At the r2SCAN level, Al replacing Cu at the Σ5 [001](210) symmetrical tilt boundary of fcc Cu (coverage of 1 Al per 0.14 nm² of grain boundary, loaded in tension perpendicular to the boundary at 0 K without Poisson contraction, 30-site bicrystal supercell with a smallest lateral dimension of 3.6 Å and boundaries separated by 12 Å, strain referenced to the pristine bicrystal's length) (remark: not fully relaxed) shows a largest void radius at 24% strain (measured to the nearest nucleus) of 2.5 angstrom and a largest lateral slip between neighbouring atoms at 24% strain of 1.5 angstrom.